Computed values

Within HSE06 + transition-state theory with r2SCAN prefactors, O-vacancy defect in a-InGaZnO4 cooled at 270 K ps⁻¹ (independent structural model 1 with 168 atoms) (remark: a learned potential made the glass; not checked against measurements; the highest saddle's energy is only estimated; corrected for the glass's own relaxation) is found to have a log₁₀ D_eff (cm² s⁻¹) at 100 °C, accounting for trapping in charge state 0, with the Fermi level at the conduction-band minimum of -22.2, a log₁₀ D_eff (cm² s⁻¹) at 200 °C, accounting for trapping in charge state 0, with the Fermi level at the conduction-band minimum of -17.5, a log₁₀ D_eff (cm² s⁻¹) at 300 °C, accounting for trapping in charge state 0, with the Fermi level at the conduction-band minimum of -14.5 and a log₁₀ D_eff (cm² s⁻¹) at 400 °C, accounting for trapping in charge state 0, with the Fermi level at the conduction-band minimum of -12.4. Within HISS + transition-state theory with r2SCAN prefactors, vacant O site in amorphous Ga–Zn oxide (Ga:Zn = 2:1) (independent structural model 7 with 168 atoms) (remark: a learned potential made the glass; not checked against measurements; the highest saddle's energy is only estimated; corrected for the glass's own relaxation) is found to have a log₁₀ D_eff (cm² s⁻¹) at 100 °C, accounting for trapping in charge state 0, with the Fermi level at the conduction-band minimum of -37.1, a log₁₀ D_eff (cm² s⁻¹) at 200 °C, accounting for trapping in charge state 0, with the Fermi level at the conduction-band minimum of -29.6, a log₁₀ D_eff (cm² s⁻¹) at 300 °C, accounting for trapping in charge state 0, with the Fermi level at the conduction-band minimum of -24.6 and a log₁₀ D_eff (cm² s⁻¹) at 400 °C, accounting for trapping in charge state 0, with the Fermi level at the conduction-band minimum of -21.2.